When TlKIn2O2 in Cm (at 6 GPa) is calculated with r2SCAN, the maximum distance from Tl to its first-shell neighbors is 3.633 Å and the relative volume change is -14.90 %.
When TlFeSe$_{2}$ in C2/m (uniaxial strain ε = -3% along [010]) is calculated with r2SCAN (remark: not the ground state; doubtful), the maximum distance from Tl to its first-shell neighbors is 3.420 Å and the mean transverse strain ε$_{trans}$ is 1.011 %.
When TlC$_{4}$O$_{2}$F$_{2}$ in P-1 (uniaxial strain ε = -1.5% along [010]) is calculated with r2SCAN, the maximum distance from Tl to its first-shell neighbors is 3.329 Å and the mean transverse strain ε$_{trans}$ is 0.627 %.